Calculations on a Ca–Cl defect pair (Ca$_{Zr}$–Cl$_{O}$) in baddeleyite (zirconium(IV) oxide) (charge -2, spin 1/2, on the O site with 3 Zr at a mean 2.09 Å, about C1 symmetry, nucleus: O with 4 Zr at 2.13 to 2.23 Å, 2.16 Å from the atom with the most spin) with HSE06 yield a smallest-magnitude principal value of the ¹⁷O hyperfine tensor of 2.57 MHz, an oxygen-17 hyperfine interaction tensor eigenvalue with the middle absolute value of 3.66 MHz, a largest-magnitude principal value of the ¹⁷O hyperfine tensor of -5.33 MHz and an A$_{iso}$^core(¹⁷O) of 0.69 MHz.
With HISS, we obtain for a Ge dangling bond backed by two Si and one Ge near the interface of SiO$_2$ on relaxed Si$_{0.75}$Ge$_{0.25}$(001) (1.4 Å into the Si0.75Ge0.25 from interface 1, total charge +1, reaction: Ge-H + H in a bond of the channel → bare Ge + H2) (remark: one path at one site in one model; the reactants have a lower arrangement; the same calculation in HSE06 missed its lab check) an initial state energy (E$_{IS}$) with respect to the isolated neutral DB, gaseous H$_2$ and a hole at the Si$_{0.75}$Ge$_{0.25}$ valence band edge of -0.11 eV.
Calculations on H interstitial in amorphous In-Ta-O (In:Ta = 5:1) (Fermi energy at E$_C$, chemical potential set by ½H$_2$) with HSE06 (remark: a learned potential made the glass; not checked against measurements; single trapped electrons weren't searched, and may be lower in hybrids; some of its traps are shallow in r2SCAN, and may ionise in a larger cell) yield a standard deviation of the defect formation energy across sites (q = -1) of 0.51 eV.
With r²SCAN+rVV10//rev-vdW-DF2, we obtain for the reaction MoOCl3* → MoCl3* + O* on Mo(110) precovered with 8.0 Cl per nm² (1.12 nm² cell) (remark: the same calculation in rev-vdW-DF2 missed its lab check on clean surfaces' barriers; the layer rearranges into a higher form than its reference, and a lower one may exist) an energy barrier for the surface reaction from the adsorbed initial state of 0.94 eV, an energy of the activated complex relative to the reactant in the gas phase of -0.09 eV and a transition-state energy relative to that on the clean surface, both referenced to the gas phase of 5.10 eV.
With RPBE//rev-vdW-DF2, we obtain for the reaction Al(EtCp)(CH3)2* → Al(EtCp)(CH3)* + CH3* on Al/Ru-terminated RuAl(110) (remark: the top lies below the separated reactants or products) an energy of the activated complex relative to the reactant in the gas phase of -0.80 eV.
With one-shot HSE06 on r²SCAN+rVV10 orbitals and geometries, we obtain for an unsupported w-ZnO(0001) film (P6_3mc, 7 cation layers) (2×2 cell, with 2 × (OH⁻ added on the positive face and H⁺ added on the negative face), doped with 2 N for O and 1 O vacancy per 36 Å² cell, dopants in the outermost cation layer at the polarization's positive face) (remark: the same calculation in r2SCAN+rVV10 missed its lab check; unsure, as the film's gap is nearly or fully closed in r2SCAN+rVV10 with the dopants in the middle) an energy change on dopant segregation from the middle of the slab (negative if energetically preferred) of -2.020 eV per N.
Calculations on the gas-phase dissociative electron attachment e⁻ + BMe2(SiMe3) → BMe2⁻ + SiMe3 with r²SCAN-D4//ωB97X-D3(BJ) (remark: not checked against measurements) yield an E$_{th}$ (thermochemical, 0 K) of 3.46 eV.
With HSE06, we obtain for a C atom (bonded to 1 P at 1.83 Å and 3 Si at 1.94 to 2.02 Å; bonded to the added P; 1.2 Å into the 4H-SiC from the interface at the Si face (0001) of 4H-SiC) at a Si dangling bond (backed by three C) with P in place of the Si (charge +1; spin moment 1 μB; 0.8 Å into the 4H-SiC from the interface at the Si face (0001) of 4H-SiC) in a stack of SiO2 on the polar faces of 4H-SiC (model 3) (remark: one small model of the interface) an IAO atomic charge of carbon in the electronic ground state of -0.96 e.
With r²SCAN-D4/SMD//B3LYP-D4, we obtain for HF-induced splitting of ScF$_2$(H$_2$O)-NHSc(OH)$_2$(H$_2$O) (ScN model cluster) at its Sc–N bond with H$_3$O⁺ as co-reactant under aqueous conditions (3 more waters included explicitly, 1 mol dm⁻³ etchant with its components already associated, metal first takes up the new ligand) (remark: this method missed its lab check; the change with temperature is unreliable; the metal has fewer neighbors than in many solids, so may react far more easily than its film; the metal may hold too few waters; ωB97M-V's barriers on metals are below measured ones; forms with a further bridge, which can be much lower, were left out) a log10 of the reaction rate per bond in 1/s from the Eyring equation at 80 °C with the preassociated etchant complex at 1 M of 5.3.
With harmonic transition-state theory on RPBE//rev-vdW-DF2, we obtain for the Langmuir–Hinshelwood step Nb(CH$_3$)$_3$Cl$_2$* + Si* → Nb(CH$_3$)$_3$Cl* + SiCl* on Si-precovered (13.7 Si per nm²), Si-terminated NbSi$_2$(10$\bar{1}$2) (slab area 1.53 × 10⁻¹⁴ cm² per cell) (remark: an adsorbed state may be short-lived; a ligand has nearly left the adsorbed molecule; the surface itself rearranges; the layer has a lower arrangement that the search missed; may be too fast, as any rise to the separated fragments isn't counted) a log10 of the forward rate constant in site⁻¹ s⁻¹ at 200 °C and unit coverages of 1.8, a log10 of the forward rate constant in site⁻¹ s⁻¹ at 300 °C and unit coverages of 3.7 and a log10 of the forward rate constant in site⁻¹ s⁻¹ at 400 °C and unit coverages of 4.9.
Calculations on a lone Hf adatom at a square-microfaceted A step on Pd(111) with transition-state theory on PBEsol (remark: the same calculation in r2SCAN+rVV10 missed its lab check on barriers; the adatom is metastable, as it's lower once it enters or rearranges the surface) yield an on-terrace surface-diffusion hopping rate per path at 25 °C of 6.7e+10 s⁻¹.
Calculations on gaseous P(iPr)2 (name: diisopropylphosphorus) with ωB97M-V//ωB97X-D3(BJ) (remark: not checked against measurements) yield an adiabatic ionization energy of 7.03 eV.
With r²SCAN, we obtain for interstitial H in amorphous In-Ti oxide (In:Ti = 5:1) (mean over O sites bonded to 2 In + 1 Ti) (remark: a learned potential made the glass; not checked against measurements) a relative site energy versus the average O site (q = +1) of -0.08 eV.
Calculations on the aqueous cleavage of the Si-N bond of SiCl(OH)2-NHSiH3 (a cluster model of nitride with leftover Cl) by H3PO4 with H3O⁺ (3 further explicit waters, etchant at 1 mol/L, its parts already together, associative path) with ωB97M-V/SMD//B3LYP-D4 (remark: this method missed its lab check; the change with temperature is unreliable; ωB97M-V's Si-N barriers are far below those from measured etch rates) yield an overall free-energy barrier ΔG‡ (80 °C, largest climb from the reactants or any earlier minimum) of 45.0 kJ mol⁻¹, a log10 of the reaction rate per bond in 1/s from the Eyring equation at 80 °C with the preassociated etchant complex at 1 M of 6.2, an overall free-energy barrier ΔG‡ (160 °C, largest climb from the reactants or any earlier minimum) of 62.7 kJ mol⁻¹ and a log10 of the reaction rate per bond in 1/s from the Eyring equation at 160 °C with the preassociated etchant complex at 1 M of 5.4.
Calculations on O on P's site in Ga3AlP4 [P-43m] (an ordered alloy) with DD-RSH-CAM (remark: a charge may not be stable; this method missed its lab check on levels) yield a FWHM at 300 K of the luminescence from hole capture by a centre of charge 0 of 0.38 eV.
With r²SCAN+rVV10 on rescaled rev-vdW-DF2 geometries, we obtain for atomic F on the Cu(110) surface (1.8 F atoms/nm², most stable site) (remark: the same calculation in rev-vdW-DF2 missed its lab check on pure metals; has an imaginary mode, so a lower structure may lie near) a chemisorption energy of F relative to HF(g) − ½ H$_2$(g), negative if exothermic of -0.73 eV.